{"formula": "wurtzite GaN", "sg": "P63mc", "case": "Ca on Ga's site next to Fe on Ga's site, charge +1, spin 5/2, about Cs symmetry, nucleus: Ga with 4 N at 1.92 to 1.97 Å, 6.24 Å from the atom with the most spin, mean of 2 alike", "xc": "r²SCAN on HSE06 geometries", "remark": "the ground state is unsure", "⁶⁹Ga quadrupolar coupling constant CQ [MHz]": 19.4, "integrated spin magnetization in the atom's Voronoi volume [electrons]": -0.007}
{"formula": "monoclinic gallium oxide", "case": "lithium-on-gallium substitution paired with a titanium-on-gallium substitution (Li_Ga–Ti_Ga), charge 0, spin 1/2, on the Ga site with 4 O at a mean 1.84 Å and the Ga site with 6 O at a mean 2.00 Å, about C1 symmetry, nucleus: Ga with 4 O at 1.82 to 1.86 Å, 3.3 Å from the atom with the most spin", "xc": "r²SCAN on HSE06 geometries", "⁶⁹Ga quadrupolar coupling constant CQ [MHz]": 16.3, "integrated spin magnetization in the atom's Voronoi volume [electrons]": -0.002}